First-principles data

Nb2PdTe6 in C2/m | r2SCAN+rVV10 | colour CIELAB (L*) 71 | colour CIELAB (a*) 3 | colour CIELAB (b*) 1 | colour CIELAB (C*) 3
Mg4RhZn in I4/mcm | r2SCAN | colour CIELAB (L*) 85 | colour CIELAB (a*) 1 | colour CIELAB (b*) 6 | colour CIELAB (C*) 6
Mg2Pd2Zn3 in C2/m | r2SCAN | colour CIELAB (L*) 89 | colour CIELAB (a*) 0.00 | colour CIELAB (b*) 13 | colour CIELAB (C*) 13
Al4Eu in I4/mmm | r2SCAN | colour CIELAB (L*) 81 | colour CIELAB (a*) 2 | colour CIELAB (b*) -3 | colour CIELAB (C*) 4
AgPdSc2 in P4/mmm | r2SCAN | colour CIELAB (L*) 68 | colour CIELAB (a*) 11 | colour CIELAB (b*) 16 | colour CIELAB (C*) 20
Ag6LaSn6 in Immm | r2SCAN | colour CIELAB (L*) 85 | colour CIELAB (a*) 1 | colour CIELAB (b*) 2 | colour CIELAB (C*) 2
Ba2Mg3GaGe4 in P-4m2 | r2SCAN | colour CIELAB (L*) 75 | colour CIELAB (a*) -2 | colour CIELAB (b*) -4 | colour CIELAB (C*) 5
Ba3Au3P2 in Cmcm | r2SCAN+rVV10 | colour CIELAB (L*) 72 | colour CIELAB (a*) -2 | colour CIELAB (b*) 5 | colour CIELAB (C*) 5
NiSi2Y in R-3m | r2SCAN | colour CIELAB (L*) 74 | colour CIELAB (a*) -1 | colour CIELAB (b*) 0.00 | colour CIELAB (C*) 1
Y4BCl5 in C2/m | r2SCAN+rVV10 | colour CIELAB (L*) 58 | colour CIELAB (a*) -4 | colour CIELAB (b*) 9 | colour CIELAB (C*) 10
GePt2Si2 in P21/m | r2SCAN | colour CIELAB (L*) 78 | colour CIELAB (a*) 1 | colour CIELAB (b*) 4 | colour CIELAB (C*) 4
Al2Au5Zn5 in R-3m | r2SCAN | colour CIELAB (L*) 89 | colour CIELAB (a*) 0.00 | colour CIELAB (b*) 0.00 | colour CIELAB (C*) 0.00
MnP-type PtSi | r2SCAN | colour CIELAB (L*) 70 | colour CIELAB (a*) 0.00 | colour CIELAB (b*) -3 | colour CIELAB (C*) 3
Ba2BiPSn in P21/m | r2SCAN+rVV10 | colour CIELAB (L*) 68 | colour CIELAB (a*) 1 | colour CIELAB (b*) -2 | colour CIELAB (C*) 2
Ca2CuNiP2 in P-6m2 | r2SCAN | colour CIELAB (L*) 66 | colour CIELAB (a*) 0.00 | colour CIELAB (b*) 3 | colour CIELAB (C*) 3
In5Mg4Zn2 in P2/m | r2SCAN | colour CIELAB (L*) 94 | colour CIELAB (a*) 1 | colour CIELAB (b*) 3 | colour CIELAB (C*) 3